Simulation summary

Formula & Space group & Case & Theory & Valence band maximum below the vacuum level [eV] \\
\hline
LaSeCl & Pnma & (100) surface, 7.5 Å film & DFT-HSE06 & 6.19 \\
ordered Cd0.2Hg0.8Se0.6Te0.4 & Imm2, #44 & (100)-oriented surface, slab thickness = 4.5 Å & DFT-r2SCAN & 5.42 \\
PbN3Br & Pnma, #62 & (010)-oriented surface, slab thickness = 4.2 Å & HISS & 7.29 \\
CaKBrI2 & P21/m, #11 & (100)-oriented surface, slab thickness = 17.5 Å & SCAN+rVV10 & 6.61 \\
TlHgCl & P4/nmm, #129 & (100)-oriented surface, slab thickness = 8.7 Å & r2SCAN+SOC & 5.29 \\
MoYN3 & Ama2, #40 & (100)-oriented surface, slab thickness = 11.2 Å & HSEsol & 5.17 \\
Ca2Zr3O8 & C2/m & (100) surface, 10.5 Å film & DFT-HSE06 & 5.30 \\
Zn2MgTe3 & Cmc21, #36 & (010)-oriented surface, slab thickness = 11.4 Å & DFT-r2SCAN & 5.51 \\